Formula & Symmetry & System & Theory & Remark & Average DOS within approximately ±0.2 eV of the Fermi level [states/eV per atom] \\
\hline
tetragonal HfIr₂In (100) surface & I4/mmm, tetragonal & 4.3 Å film & r2SCAN & doubtful & 0.675 \\
Ge2SnTe4 & C2/m & (110) surface, 3.9 Å film & HSE06 & doubtful & 0.413 \\